Ca3In4Ge2 (space group P-62m)
functional: r2SCAN meta-GGA
interband ε2 (0.5 eV): 24
interband ε2 (0.75 eV): 26
interband ε2 (1 eV): 26
interband ε2 (1.25 eV): 27
interband ε2 (1.5 eV): 32
interband ε2 (2 eV): 32

Y3GaOS (space group P21/m)
functional: r2SCAN meta-GGA
interband ε2 (0.5 eV): 16
interband ε2 (0.75 eV): 13
interband ε2 (1 eV): 15
interband ε2 (1.25 eV): 14
interband ε2 (1.5 eV): 12
interband ε2 (2 eV): 12

Ir2Al8Si (space group C2/m)
functional: r2SCAN meta-GGA
interband ε2 (0.5 eV): 35
interband ε2 (0.75 eV): 25
interband ε2 (1 eV): 17
interband ε2 (1.25 eV): 17
interband ε2 (1.5 eV): 21
interband ε2 (2 eV): 24

Ba2Pd5As4 (space group Fmmm)
functional: r2SCAN meta-GGA
interband ε2 (0.5 eV): 34
interband ε2 (0.75 eV): 29
interband ε2 (1 eV): 31
interband ε2 (1.25 eV): 21
interband ε2 (1.5 eV): 12
interband ε2 (2 eV): 12

Cu7Zn3 (space group C2/m)
functional: r2SCAN meta-GGA
interband ε2 (3 eV): 8.9
interband ε2 (5 eV): 5.9

Sc8Ru2In (space group Imm2)
functional: r2SCAN meta-GGA
interband ε2 (3 eV): 16
interband ε2 (5 eV): 6.6

Mg4Ir7Sb6 (space group Im-3m)
functional: r2SCAN meta-GGA
interband ε2 (0.5 eV): 23
interband ε2 (0.75 eV): 17
interband ε2 (1 eV): 23
interband ε2 (1.25 eV): 14
interband ε2 (1.5 eV): 16
interband ε2 (2 eV): 21

La3Pd3Al (space group Cmcm)
functional: r2SCAN meta-GGA
interband ε2 (0.5 eV): 83
interband ε2 (0.75 eV): 59
interband ε2 (1 eV): 49
interband ε2 (1.25 eV): 35
interband ε2 (1.5 eV): 24
interband ε2 (2 eV): 14